BeCd5S2Te4 [P3m1] / LDA / volume 27.7 Å³/atom
Ru2Ni [C2/m] / PBEsol / volume 12.5 Å³/atom